## α-alumina (R-3c, rhombohedral), Ge-Y pair (Ge_Al–Y_Al), in its lowest form at each charge
hybrid DFT (HSE06) results
remark: its two charges lie on unlike sites or axes; not checked against measurements
CTL (+1/-1) referenced to the valence band edge, cell volume changed hydrostatically by -1.5%: 5.806 eV
CTL (+1/-1) referenced to the valence band edge, cell volume changed hydrostatically by +1.5%: 5.552 eV
ε(+1/-1) − E_VBM at -2% biaxial (001) strain: 5.981 eV
ε(+1/-1) − E_VBM at +2% biaxial (001) strain: 5.168 eV
CTL (+1/-1) from the valence band edge at -1% strain, [100] uniaxial loading, most favourable orientation: 5.722 eV
CTL (+1/-1) from the valence band edge at +1% strain, [100] uniaxial loading, most favourable orientation: 5.580 eV

## monoclinic ZrO2 (P21/c), N on O's site next to Sr on Zr's site, charge -1, on the O site with 3 Zr at 2.05 to 2.16 Å, atom: Sr with 6 O at 2.29 to 2.64 Å and 1 N at 2.68 Å, part of the defect
HSE06 ΔSCF on r2SCAN geometries results
remark: such values missed their lab check, which had only other elements
ΔE_B(Sr 3d) relative to Sr_Zr (q = -2): 1.28 eV

## diamond cubic Si (Fd-3m), Au on Si's site next to interstitial C, net spin 1 μB at charge 0 and 0 μB at charge -1
DFT (r2SCAN) results
remark: the spin is unsure; the same atoms are lower as another defect; may be a broken-symmetry spin state
mass-weighted lattice relaxation ΔQ between the 0 and -1 charge states: 1.07 amu^½ Å
peak atomic displacement for the 0/-1 charge-state pair: 0.07 Å

## ScAl (Pm-3m, cubic), S interstitial defect (S_i), most stable site, S next to 2 Al and 4 Sc
DFT (r2SCAN) results
remark: rough, from a coarse k-mesh
relaxation volume ΔV_rel: 24.9 Å^3

## solution-phase oxidation of the Ge-Ge linkage of GeH(SiH3)2-GeH3 (a molecular cluster representing SiGe) by CH3C(O)OOH in water, 3 further explicit waters, etchant at 1 mol/L, one-step oxidation
PBE0-D3(BJ)/SMD//B3LYP-D4 results
remark: this method missed its lab check; the change with temperature is unreliable; B3LYP-D4 and ωB97M-V disagree, so the saddle may be misplaced; ωB97M-V's barriers for Ge and SiGe are far above those from measured etch rates
log₁₀(k_TST/s⁻¹) per bond (80 °C, [etchant] = 1 M): -7.8

## gallium nitride (P63mc, hexagonal), knocked-on gallium atom, wurtzite structure, bonded to 4 N, 192-atom cell at 0 K, kicked along [0.91 -0.22 -0.69 -1], 48° from pointing at a bonded neighbour, on a line that passes 0.9 Å from the N atom 4.5 Å ahead
r2SCAN molecular dynamics results
max. PKA displacement (E_PKA = 11.9 eV): 1.96 Å
max. PKA displacement (E_PKA = 14.3 eV): 2.31 Å
max. PKA displacement (E_PKA = 17.2 eV): 2.65 Å
max. PKA displacement (E_PKA = 20.6 eV): 2.94 Å
max. PKA displacement (E_PKA = 24.8 eV): 3.18 Å
max. PKA displacement (E_PKA = 27.1 eV): 3.29 Å

## reaction Si2H6* → 2 SiH3* on Si-terminated PtSi(011) (axes b < a < c) precovered with 4.4 PF3 per nm², 1.58 nm² cell
optB88-vdW//rev-vdW-DF2 results
remark: not checked against measurements; the layer rearranges into a lower form than its reference; an adsorbed state may be short-lived; the search may have missed a lower arrangement of the layer
reaction energy with each species adsorbed separately: -1.47 eV

## Sn atom at the [1-100]-axis symmetric tilt grain boundary on the (11-23) plane of hcp Ru, one solute atom per 0.83 nm²
RPBE results
remark: the same calculation in r2SCAN missed its lab check
minimum segregation energy over all sites, relative to a substitutional site in bulk Ru (negative if bound): -1.28 eV

## bare Cu(100), ordered monolayer of the alkyne C12H5F17 (R-C≡CH → RCC* + ½ H2, R = 1H,1H,2H,2H-perfluorodecyl), 3.16 molecules per nm², 1 per cell
rev-vdW-DF2 results
remark: this kind of calculation missed its lab check
monolayer thickness d between the uppermost atoms of the uncoated substrate and of the molecules, neglecting H: 12.3 Å

## the reaction CH3OH* → CH3* + OH* on Rh(111) precovered with 3.0 CH2CHCH2 per nm², 1.01 nm² cell
optB88-vdW//rev-vdW-DF2 results
remark: the same calculation in rev-vdW-DF2 missed its lab check on clean surfaces' barriers; a lower path, on which other bonds change too, may exist; it binds differently on the clean surface
transition-state energy relative to that on the clean surface, both referenced to the gas phase: 0.28 eV

## substitutional Co on the Hf site in freestanding 1T-HfSe2 monolayer
r2SCAN+rVV10 results
remark: depends on the cell's size; a carrier spreads over the cell; not checked against measurements
formation energy when neutral (from hcp Co and hcp Hf): 4.83 eV

## amorphous In-Ga-Zn oxide (In:Ga:Zn = 4:1:1), O atom (bonded to 4 In at 2.10 to 2.46 Å), defect-free, quenched sample 6
DFT (r2SCAN) results
remark: such values missed their lab check; a learned potential made the glass; the sign means little, as η is near 1
¹⁷O QCC (C_Q): -1.29 MHz
quadrupolar asymmetry: 1

## Ti(N(CH3)2)4/SiH4 thermal ALD of TiSi on the Si-terminated TiSi(210) surface (axes b < c < a), doses: 10 Pa for 2 s then 100 Pa for 10 s, with 5 s purges
a mean-field microkinetic model on optB88-vdW//rev-vdW-DF2 (worse than guessing on published processes) results
remark: this model missed its lab check; growth from the precursor alone may be false; the model has no sink for the precursor's carbon, so any that stays limits growth; saturation is unsure, as dense layers rebuild the surface; no growth of TiSi, with solid C favoured; that may be false, as this functional puts deposition too far uphill
net GPC (Si, 200 °C): 0.29 atoms/nm²
net GPC (Ti, 200 °C): 0.14 atoms/nm²

## H/Ge(110) (H-capped everywhere but the reacting site), band of the Ge-H stretch of GeH bonded to three Ge (2 modes per cell) beside the reacting site before the step BH3(g) → BH2* + H* (at two bonded surface atoms (bare Ge and bare Ge)), 1.4 nm² cell
DFT-PBEsol results
mean length of the bonds involved in the stretch: 1.555 Å

## amorphous InGaO_x (In/Ga = 1/1), Ga atom (bonded to 4 O; 3.26 Å from the defect) at interstitial H (charge -1; as a hydroxyl; nearest metals Ga at 2.3 Å, Ga at 2.6 Å, In at 2.6 Å, Ga at 2.7 Å and In at 2.7 Å)
DFT (r2SCAN) results
remark: not checked against measurements; a learned potential made the glass; metals trap two of the electrons, and in HSE06 such forms are almost never as stable as charge +1; includes a lasting rearrangement of the glass; without the cell's charged background, about 0.2 eV higher per unit of positive charge; with the core hole its sign may differ
Ga 1s binding energy shift without final-state effects, relative to the Ga average in the defect-free film: 0.22 eV
initial-state Ga 1s core-level shift (CLS) from the same atom's binding energy in the pristine structure: -0.24 eV

## SiBr2Cl/HfSi(210) (Si termination, lattice parameters b < c < a)
rev-vdW-DF2 results
remark: some starts fell apart, so it may be short-lived
closest Si(ads)–Hf(surf) contact: 2.63 Å
closest Br(ads)–Hf(surf) contact: 2.76 Å
Cl–Si bond length in the adsorbate: 2.10 Å
Si–Br bond length in the adsorbate: 2.50 Å